DFT results

1. GaZn2Hf2 in #65: DFT-r2SCAN electronic DOS in a window of about ±0.2 eV centered on the Fermi energy 0.409 states/eV per atom
2. ZnRh4Zr2Sc in #166, Hg_Zn defect, 1 in 4: DFT-PBEsol substitutional energy 0.53 eV
3. ZnMg2SSe2 (100) in #36, 12.3 Å film: HISS+SOC EA 3.00 eV
4. HNiOCl (010) in #160, 9.7 Å film: DFT-r2SCAN surface formation energy 0.39 J/m²